Computed values

amorphous GeSe network, reaction Ge-Ge + H2 → Ge-H + H-Ge of one molecule with one Ge-Ge bond, at one 2.72 Å bond picked as typical, with the attacked Ge bonded to 2 Se and 1 Ge, and the leaving Ge to 2 Se and 2 Ge at angles of 114°, 115° and 127° to the bond, with the molecule beside it, before it reacts by r2SCAN+rVV10 (remark: a learned potential made the glass) -> distance from the attacked Ge to the leaving Ge 2.71 Å, distance from the attacked Ge to the molecule's attacking H 5.47 Å, distance from the molecule's attacking H to the transferred H 0.75 Å, distance from the leaving Ge to the transferred H 4.68 Å